DFT (PBEsol) predicts that C1 Si1 Ta2 (space group Pmn21) has a ρ(300 K) of 34 μΩ cm.

rVV10 predicts that Al1 B1 N2 (space group P-4m2) has a calculated E_g of 2.8 eV.

M06-HF gives Al1 In2 N3 (space group P3m1) (-2% equibiaxial strain in (0001)) a calculated E_g of 7.6 eV.

SevenNet-0 (machine-learned potential) gives Lu1 S4 Ta1 (space group C2/c) a formation energy per atom of -1.3 eV per atom.

HSE06 hybrid DFT predicts that Ag2 S4 Ti1 Zn1 (space group I-4) has a calculated min. direct gap of 2.536 eV.

DFT (PBEsol) gives As1 In3 N1 Sb1 (space group P3m1) (uniaxially strained by +0.5% along [1-100]) (remark: doubtful) a λ_ep of 0.418 and an electronic mean free path ℓ at 300 K of 5.815 nm.

r2SCAN meta-GGA gives Sc7InN8 (space group I4/mmm) (remark: without LO-TO splitting) a highest optical phonon frequency at Γ of 635 cm^-1.

r2SCAN meta-GGA predicts that Ba3SrAg4Te6 (space group Cm) has a lowest zone-center optical phonon frequency (negative if imaginary) of 29.72 cm^-1.